Calculated properties

According to r2SCAN+rVV10, HfZrO4 (Cmmm) has a formation enthalpy of -3.8 eV/atom. At the r2SCAN+U level, nickel hafnium oxide (Ni₃HfO₅) (Pc, #7) shows a formation enthalpy of -2.1 eV/atom. At the r2SCAN level, copper gold oxide (Cu₂AuO₃) (C2, #5) shows a formation enthalpy of -0.5 eV/atom. At the r2SCAN+rVV10 level, bismuth copper indium oxide (Bi₂CuInO₆) (P1, #1) shows a formation enthalpy of -1.3 eV/atom. At the HSE06+D3 level, SiN₂O₇ (P-1, #2) shows a formation enthalpy of -0.9 eV/atom. According to r2SCAN, molybdenum chromium boride (MoCrB₂) (I4₁md, #109) has a formation enthalpy of -0.4 eV/atom. At the r2SCAN level, Li2Ti2VN5 (Ama2) shows a formation enthalpy of -1.3 eV/atom. At the r2SCAN level, lead palladium titanium oxide (PbPd₂TiO₅) (Cmmm, #65) shows a formation enthalpy of -1.6 eV/atom.